Simulation summary

PET-OMAD-S+D3(BJ) (machine-learned potential) gives GeSbSe (Pnna) a bulk modulus of 33 GPa.
PET-OMat-S (machine-learned potential) predicts that EuGeN$_2$ (P3m1) has a bulk modulus of 83 GPa.
DFT-PBEsol gives cubic perovskite MoBaO$_3$ a bulk modulus of 197 GPa.
rigid-ion Morse (force field) predicts that α-quartz SiO2 (P3221) has a bulk modulus of 38 GPa. When it is measured, the bulk modulus is 37.4 GPa (α-quartz, isothermal, Voigt-Reuss-Hill average from single-crystal data, ultrasonic).
SevenNet-0 (machine-learned potential) predicts that In3ScO6 (R32) has a bulk modulus of 156 GPa.
DFT (LDA) gives BaLiH$_3$ (Pm-3m) a bulk modulus of 45 GPa.
MACE-MPA-0 (machine-learned potential) predicts that Fe5Co3Pt2 (P4/mmm) has a bulk modulus of 201 GPa.
DFT-PBE gives GaIn$_2$NSb$_2$ (P3m1) a bulk modulus of 48 GPa.
PET-MAD-S 1.6 (machine-learned potential) gives VTi$_2$C$_2$Si (P6$_3$mc) a bulk modulus of 183 GPa.
DFT-PBE predicts that rock-salt HfN (Fm-3m) has a bulk modulus of 270 GPa. In the lab, it shows a bulk modulus of 306 GPa (rock salt).
DFT (LDA) gives ScInO$_3$ (R3c) a bulk modulus of 189 GPa.
DFT (r2SCAN) gives Ag$_3$Pt (Pm-3m) a bulk modulus of 136 GPa.
PET-OMat-S (machine-learned potential) gives InAg$_2$Li (Fm-3m) (lattice fixed to that of LiAg$_2$Ge) a bulk modulus of 95 GPa.
DFT-PBE gives Co (Fm-3m) a bulk modulus of 215 GPa. Measurements on it find a bulk modulus of 187 GPa (fcc).
SevenNet-0 (machine-learned potential) gives Sn$_2$GeSiO$_8$ (C2/m) a bulk modulus of 216 GPa.
SevenNet-0 (machine-learned potential) predicts that Cd$_2$Mg$_2$Se$_3$Te (P3m1) has a bulk modulus of 42 GPa.